Computed values

We ran HSE06 hybrid DFT on vanadium substituting for Si (site 2 of 3) in orthorhombic barium silicide (substitution level 1/16) and found that its net spin magnetisation per cell is 3 Bohr magnetons and its largest atomic spin magnetic moment is 2.628 Bohr magnetons.
We ran DFT (PBEsol) on Mo substituting for Cd in zinc-blende CdTe (space group F-43m) (1 in 16) (remark: doubtful: a missing or small moment may come from starting with too little spin, or none) and found that its net spin magnetisation per cell is 0.248 Bohr magnetons and its largest atomic spin magnetic moment is 0.186 Bohr magnetons.
When a neutral Co vacancy in HfCoAl2 (space group P4/mmm) (32-atom cell) is calculated with HSE06 hybrid DFT (remark: doubtful), the net spin magnetisation per cell is 7.223 Bohr magnetons.
We ran vdW-DF2 on Zn substituting for In (next to 1 Cl and 5 I) in In4ClI3 (space group Cmmm) (1 in 16) and found that its net spin magnetisation per cell is 1.001 Bohr magnetons and its largest atomic spin magnetic moment is 0.282 Bohr magnetons.
We ran r2SCAN meta-GGA on P substituting for S (site 2 of 3) in Cd5S3Te2 (space group Cm) (1 in 9) (remark: doubtful: the moment doesn't fit the electron count, so bands are partly filled on this k-mesh) and found that its net spin magnetisation per cell is 0.552 Bohr magnetons and its largest atomic spin magnetic moment is 0.115 Bohr magnetons.
When a neutral P vacancy defect (site 1 of 3) in monoclinic ordered AlP0.5As0.5 (space group C2) (36-atom supercell) is calculated with BLYP+D3 (remark: doubtful), the net spin magnetisation per cell is 0.333 Bohr magnetons and the largest atomic spin magnetic moment is 0.070 Bohr magnetons.
We ran DFT (PBEsol) on Cd substituting for Al in full-Heusler AlCo2Fe (substitution level 1/8) (remark: doubtful) and found that its net spin magnetisation per cell is 38.95 Bohr magnetons.
We ran r²SCAN+D3(BJ) on Ge substituting for N (site 1 of 2) in orthorhombic silver(I) tricyanomethanide (space group Ima2) (substitution level 1/12) and found that its net spin magnetisation per cell is 1 Bohr magnetons and its largest atomic spin magnetic moment is 0.069 Bohr magnetons.
We ran r²SCAN+D3(BJ)-ATM on a neutral Br vacancy defect (site 2 of 2) in rhombohedral Br6K2ScTl (space group R3) (30-atom supercell) and found that its net spin magnetisation per cell is 1 Bohr magnetons and its largest atomic spin magnetic moment is 0.446 Bohr magnetons.
When Cl substituting for O (1-fold site) in a sheet of cupric sulfate (substitution level 1/16) is calculated with r2SCAN meta-GGA (remark: not the ground state), the net spin magnetisation per cell is 3 Bohr magnetons and the largest atomic spin magnetic moment is 0.606 Bohr magnetons.
When Sb substituting for Te (site 3 of 5) in trigonal ordered WSe0.75Te1.25 (space group P3m1) (substitution level 1/15) is calculated with rVV10 (remark: doubtful), the net spin magnetisation per cell is 0.492 Bohr magnetons and the largest atomic spin magnetic moment is 0.090 Bohr magnetons.
When As substituting for S (next to 4 Mg) in trigonal Cd3Mg3S2Se4 (space group P3m1) (substitution level 1/8) is calculated with LAK, the net spin magnetisation per cell is 1 Bohr magnetons and the largest atomic spin magnetic moment is 0.321 Bohr magnetons.
When Pt substituting for Al in WAlO4 (space group C2/m) (1 in 8) is calculated with r2SCAN meta-GGA, the net spin magnetisation per cell is 1 Bohr magnetons and the largest atomic spin magnetic moment is 0.298 Bohr magnetons.
When Cd substituting for Li (site 2 of 2) in rhombohedral CaCl6Li2Pb (space group R3) (substitution level 1/8) is calculated with MS0, the net spin magnetisation per cell is 0.998 Bohr magnetons and the largest atomic spin magnetic moment is 0.234 Bohr magnetons.
When a neutral Se vacancy in K5CoSeO2 (space group P4/mmm) (36-atom cell) is calculated with EV93, the net spin magnetisation per cell is 8 Bohr magnetons and the largest atomic spin magnetic moment is 1.820 Bohr magnetons.
We ran rMS-RPBEl on a neutral Na vacancy defect in trigonal disodium hexafluorotitanate (space group P-31m) (27-atom supercell) and found that its net spin magnetisation per cell is 1 Bohr magnetons and its largest atomic spin magnetic moment is 0.157 Bohr magnetons.
We ran r2SCAN meta-GGA on Sb substituting for Te in rhombohedral AcCsTe2 (space group R-3m) (7.14% Sb substitution) and found that its net spin magnetisation per cell is 1 Bohr magnetons and its largest atomic spin magnetic moment is 0.547 Bohr magnetons.
When Bi substituting for Te (6-fold site) in monoclinic AgO3Te (space group P21/m) (substitution level 1/8) is calculated with MS0, the net spin magnetisation per cell is 0.999 Bohr magnetons and the largest atomic spin magnetic moment is 0.372 Bohr magnetons.
When neutral antisite Al on the P sublattice (next to 4 Al) in trigonal Al5As4GaP2 (space group P3m1) (48-atom supercell) is calculated with PBEsol+D3 (remark: doubtful), the net spin magnetisation per cell is 0.122 Bohr magnetons and the largest atomic spin magnetic moment is 0.012 Bohr magnetons.
We ran DFT-LDA on Cd substituting for Tl in rhombohedral BaS2Tl2 (space group R-3m) (substitution level 1/14) (remark: doubtful: the moment doesn't fit the electron count, so bands are partly filled on this k-mesh) and found that its net spin magnetisation per cell is 0.863 Bohr magnetons and its largest atomic spin magnetic moment is 0.243 Bohr magnetons.
We ran r²SCAN+rVV10 on a neutral Mn-on-Ge antisite in a sheet of Mn2GeI6 (36-atom cell) (remark: not the ground state) and found that its net spin magnetisation per cell is 45 Bohr magnetons and its largest atomic spin magnetic moment is 4.664 Bohr magnetons.
When Al substituting for Zn (site 2 of 2) in rhombohedral Be2MgS5Zn2 (space group R3m) (substitution level 1/6) is calculated with DFT (PBEsol) (remark: doubtful), the net spin magnetisation per cell is 0.000 Bohr magnetons and the largest atomic spin magnetic moment is 0.000 Bohr magnetons.
When Ga substituting for Hg in rhombohedral HgS4SeZn4 (space group R3m) (substitution level 1/4) is calculated with r2SCAN meta-GGA (remark: doubtful: the moment doesn't fit the electron count, so bands are partly filled on this k-mesh), the net spin magnetisation per cell is 0.778 Bohr magnetons and the largest atomic spin magnetic moment is 0.159 Bohr magnetons.
We ran DFT (PBEsol) on Se substituting for Br (2-fold site) in rhombohedral potassium tribromide (space group R-3m) (substitution level 1/24) and found that its net spin magnetisation per cell is 1 Bohr magnetons and its largest atomic spin magnetic moment is 0.539 Bohr magnetons.